When LaAuBi2 (P4/nmm) is calculated with r2SCAN+rVV10, the formation energy per atom is -0.74 eV/atom.
When CuCN (R3m, no. 160) is calculated with HSE06, the calculated minimum direct energy gap is 3.88 eV.
When LaThPt2Si2 (P-6m2, no. 187) is calculated with PBEsol, the magnetization M is 0.00 μB/atom.
When Cs3AuHg (R3c, no. 161) (wavelength: 633, thickness: 200) is calculated with r2SCAN, from the optical spectrum, the conduction-electron plasma energy is 1.32 eV.
We ran PBEsol against the same mixture on Th3C2As (P-3m1) (compare: mixture) and found that its PBEsol decomposition energy ΔE_decomp (compound minus competing-phase mixture) is 6 meV/atom.
We ran vdW-DF-cx on SrSn2As2 (R-3m) and found that its ρ is 5.77 g/cm3 and its DOS(E_F) is 0.03 per eV per atom.
We ran HSE06 on InSnF3 (P21/c, no. 14) and found that its calculated bandgap energy is 2.57 eV.
We ran r2SCAN+D4 on Li3BiSe2Br2 (P3m1, no. 156) and found that its magnetization M is 0.00 μB/atom.
When TlPt2S3 (R-3m, no. 166) is calculated with r2SCAN+rVV10, the ρ is 8.76 g/cm3 and the cohesive energy E_c is 4.49 eV/atom.
When ZrMnCoNi (F-43m, no. 216) is calculated with PBEsol, the electron-phonon resistivity at 300 K along the direction of highest conductivity is 32.51 μΩ-cm, the average phonon-limited current spin polarization is 16 %, the magnitude of the mean phonon-limited current spin polarization is 16 % and the maximum current spin polarization in any direction (electron–phonon scattering only) is 16 %.
We ran r2SCAN, from the optical spectrum on NaHg2 (P6/mmm, no. 191) and found that its conduction-electron plasma energy is 6.48 eV.
When Cs2SnSb2 (Ibam, no. 72) is calculated with HSE06, the calculated bandgap energy is 1.23 eV.
When Sm3TaO7 (Ama2) is calculated with HSE06 (remark: 4f levels left out), the calculated bandgap energy is 5.15 eV.
When SrMgF4 (Cmc21, no. 36) is calculated with HSE06, the calculated minimum direct energy gap is 9.15 eV.
We ran phonons alone in PBEsol, at 300 K on Zr2PPo (R-3m) and found that its electron mean free path at 300 K is 6.2 nm.
We ran isotropic Eliashberg theory in PBEsol on K2Be3As3 (P-62m, no. 189) and found that its T_c (isotropic Migdal–Eliashberg) is 3.2 K.